DFT results

formula & space group & case & theory & remark & result \\
\hline
CH$_2$C(CH$_2$)CH$_2$O(a) → CH$_2$C(CH$_2$)CHO(a) + H(a) on the Ru(10$\bar{1}$1) facet & - & - & rev-vdW-DF2 & not checked against measurements & ΔE$_{rxn}$ (species adsorbed separately) -0.58 eV \\
InGaZnO4 & P2/m & interstitial F next to interstitial F, Ga and Zn ordered in rows, charge 0, on the O site with 2 Ga at 1.89 to 1.90 Å and 2 Zn at 1.99 to 2.34 Å, atom: F with 1 Ga at 1.90 Å, 2 Zn at 1.93 to 2.38 Å and 1 F at 2.42 Å, part of the defect & PBEsol ΔSCF on r2SCAN geometries & such values missed their lab check, which had only other elements & F 1s core-level binding energy shift relative to substitutional F on the O site in charge state +1 -0.92 eV \\
gaseous RhCp(OH2) & - & name: aqua(cyclopentadienyl)rhodium & ωB97M-V//ωB97X-D3(BJ) & not checked against measurements & vertical ionisation energy (VIE) 6.15 eV; adiabatic ionization energy 5.84 eV; E(neutral) − E(anion) with both at the neutral equilibrium geometry 0.04 eV; adiabatic electron affinity EA_ad (anion fragments into a weakly bound complex) 0.35 eV; vertical photodetachment energy of the anion (loosely associated fragments) 0.86 eV \\
amorphous HfO$_2$ film surface with an areal OH density of 6.7/nm² & - & reaction O-H* + HfCp(NMe2)3 → O-Hf(C5H5)(NMe2)2* + HNMe2 (HfCp(NMe2)3 = (cyclopentadienyl)tris(dimethylamido)hafnium) at a full inhibitor layer of bis(dimethylamino)dimethylsilane (bound by SiMe2(NMe2)2 + H* → SiC4H12N* + C2H7N; 1.7 per nm²), less one molecule per cell,, surface cell area 1.19 nm², p = 10 Pa & transition-state theory on HSE06-D3(BJ)//r2SCAN+rVV10 & not checked against measurements; from a constrained structure, not a true saddle; one patch of a glass that a learned potential made; with estimated vibrations & lg(r$_{net}$ / s⁻¹) per site, competing pathways excluded, T = 150 °C 1.4; lg(r$_{net}$ / s⁻¹) per site, competing pathways excluded, T = 250 °C 2.5; lg(r$_{net}$ / s⁻¹) per site, competing pathways excluded, T = 350 °C 1.3 \\
monoclinic ZrO$_2$ & - & substitutional Re on the Zr site (Re$_{\mathrm{Zr}}$), lowest-energy structure taken separately for each charge & hybrid DFT (HSE06) & not checked against measurements & (+/0) donor level above the valence band 3.00 eV; pressure dependence of the (+1/0) level above E$_V$, d(E$_T$ − E$_V$)/dP 30 meV/GPa; shift per unit pressure of the (+1/0) trap depth measured from the conduction band edge, E$_C$ − E$_T$ -33 meV/GPa \\
ordered Hf$_{0.5}$Zr$_{0.5}$O$_2$ & Pc & substitutional Ga on the Hf site (Ga$_{\mathrm{Hf}}$), spin magnetic moments of 1 and 0 μB in charge states -2 and -3, respectively & DD-r2SCAN & one charge is never the lowest (negative U); the same atoms are lower as another defect; a lower electronic state was found; the host also self-traps holes; such values missed their lab check & vertical emission energy for radiative hole capture at charge state -3 3.96 eV \\
reaction CO* → C* + O* on Al/Ni-terminated NiAl(110) precovered with 8.5 CO per nm² & - & simulation cell of 0.94 nm² in the surface plane & optB88-vdW//rev-vdW-DF2 & the same calculation in rev-vdW-DF2 missed its lab check on clean surfaces' barriers; the surface itself rearranges; the barrier may be too high, as the path starts above the reactants' lowest state; the saddle has no imaginary mode on a rigid slab; the saddle is mainly another motion than the bond's breaking & reverse barrier referenced to the products adsorbed separately 2.00 eV \\
L12 VRh$_3$ & - & - & r2SCAN+SOC & not checked against measurements & electron-phonon coupling constant λ 0.288; transport EPC constant λ$_{tr}$ 0.289; ω$_{ln}$ (log-averaged phonon frequency) 21.0 meV \\
alpha-GaN & - & vacancy–B complex (V$_{\mathrm{Ga}}$–B$_{\mathrm{Ga}}$), charge -3, C1 symmetry, local vibrational mode: the 3rd highest of 6 found about its light atoms, in a phonon gap & RPBE at r2SCAN's lattice & its lab check passed, but had no case like this; the defect has a further local mode, which wasn't calculated; further local modes may be missing & harmonic vibrational frequency 527 cm⁻¹ \\
low quartz (SiO$_2$) & - & vacancy–C complex (V$_{\mathrm{O}}$–C$_{\mathrm{Si}}$), charge -2, C1 symmetry, local vibrational mode: the only one, mostly of atoms other than the defect's C, in a phonon gap & DFT (r2SCAN) & its lab check passed, but had no case like this; the structure may be metastable in r2SCAN & harmonic vibrational frequency 965 cm⁻¹; ω$_{harm}$ (¹²C → ¹³C at the defect's C) 960 cm⁻¹ \\
W adatom on free-standing monolayer 2H-WS$_2$ & - & - & r2SCAN+rVV10 & the same atoms are lower as another defect; such values missed their lab check & (+/0) donor level above the valence band 0.54 eV; (+/0) donor level below the conduction band 1.43 eV; charge-state transition energy E(+1/0) on the absolute vacuum scale -5.41 eV; (0/−) acceptor level above the valence band 1.87 eV; (0/−) acceptor level below the conduction band 0.11 eV; charge-state transition energy E(0/-1) on the absolute vacuum scale -4.09 eV \\
interstitial O in amorphous In-Ga-Zn oxide (In:Ga:Zn = 2:1:1) & - & at a site where it rests at charge 0 as a peroxide ion, with O bonded to In at 2.12 Å, In at 2.22 Å, and O bonded to Zn at 2.01 Å, In at 2.16 Å, Fermi level at the conduction band minimum, against ½O2 & DFT (r2SCAN) & a learned potential made the glass; not checked against measurements, and a related check on crystals missed; one site in one model & energy required to form the defect in charge state 0 0.39 eV; energy required to form the defect in charge state -2 0.10 eV \\